First-principles data

r2SCAN+rVV10 run on Al(110) slab, initially bare, with O surface coverage of 8.9 atoms per square nanometre, reaction H2O(g) → O(surface) + H2(g), 0.90 nm² cell (remark: this method missed its lab check; a rebuilt layer, which a real surface needn't reach) finished: mean ΔE_rxn from zero up to this coverage = -2.32 eV
HSE06//r2SCAN+rVV10 run on hydroxylated wurtzite ZnO(0001), with 5.6 bridging OH per nm², after adsorbing 7.4 HF per nm², reaction HF(g) → HF(surface, split or whole), 1.08 nm² cell (remark: not checked against measurements; a rebuilt layer, which a real surface needn't reach; the polar slab has an unscreened field) finished: mean ΔE_rxn from zero up to this coverage = -1.22 eV, mean ΔE_rxn from 5.6 nm⁻² up to this coverage = -0.51 eV